Calculated properties

bixbyite diindium trioxide (Ia-3), Cr(In) (site 1 of 2), 1-in-16 replacement
functional: r2SCAN+rVV10
computed largest energy gap near the Fermi level: 0.851 eV
computed energy of the lowest unoccupied state relative to the highest occupied state: 0.807 eV
expt.: undoped In2O3 (cubic, Ia-3): band gap = 2.8 eV (direct)

trigonal Ti3Mn8Ga (P3m1)
functional: LDA
mean density of states in a window of roughly ±0.4 eV centred on EF: 1.168 states/eV per atom

monoclinic BaAgBiTe3 (P2_1/m)
functional: r2SCAN+rVV10
heat of formation: -0.84 eV/atom

hexagonal BaRh6Ge4 (P-6m2), Va(Ge)^{×} (10-fold site), 33-atom host supercell
functional: PBEsol
mean density of states in a window of roughly ±0.4 eV centred on EF: 0.557 states/eV per atom

monoclinic PdAu2Sn2 (C2/c)
functional: PBEsol
VRH shear modulus G: 22.40 GPa
Hill Young's modulus EH: 63.10 GPa
Poisson's ratio (Voigt–Reuss–Hill average): 0.409
longitudinal wave velocity of the polycrystalline aggregate: 3.390 km/s
polycrystalline transverse sound velocity: 1.332 km/s
Debye temperature derived from elastic moduli: 167.2 K

tetragonal La3GaO (P4/mmm), H(i)^{×}, 25-atom host supercell
functional: r2SCAN
maximum host-atom displacement Δr_max: 0.113 Å

(1 0 0) tetragonal VCr7 surface (I4/mmm), film thickness 4.0 Å
functional: r2SCAN
surface energy σ: 3.42 J/m²

(1 0 0) tetragonal TbPd2Ge2 surface (I4/mmm), film thickness 4.2 Å
functional: PBEsol
computed bandgap energy: 0.00 eV

Ti2PBi (P63/mmc), (11-20) surface, 3.6 Å film
functional: HSE06
workfunction: 4.63 eV

(1 0 1) tetragonal Pd4As surface (P-42_1c), film thickness 7.6 Å
functional: r2SCAN+SOC
remark: doubtful: it includes the strain energy of another functional's geometry
surface energy σ: 1.46 J/m²

(1 1 0) inverse Heusler Mn2CoGa surface, film thickness 8.0 Å
functional: HSE06
remark: doubtful: it includes the strain energy of another functional's geometry
surface energy σ: 1.25 J/m²

(0 1 0) orthorhombic IrRh2In3 surface (Cmmm), film thickness 6.6 Å
functional: r2SCAN
mean density of states in a window of roughly ±0.2 eV centred on EF: 0.654 states/eV per atom

(1 0 0) monoclinic Zr5NO2 surface (C2/c), film thickness 10.1 Å
functional: PBEsol
mean density of states in a window of roughly ±0.2 eV centred on EF: 0.848 states/eV per atom

(0 1 0) orthorhombic Au2Ag6Sb surface (Immm), film thickness 8.7 Å
functional: HISS
mean density of states in a window of roughly ±0.2 eV centred on EF: 0.241 states/eV per atom

ZnGa2Po3Te (Cm)
functional: LDA
remark: doubtful: it includes the strain energy of another functional's geometry
excess enthalpy over a mechanical mixture of Fmm2 ZnGa2Po4 and Fmm2 ZnGa2Te4: 1.520 meV per atom

orthorhombic Mo3Co5 (Cmmm)
functional: SCAN+rVV10
remark: doubtful: it includes the strain energy of another functional's geometry
heat of formation: 0.21 eV/atom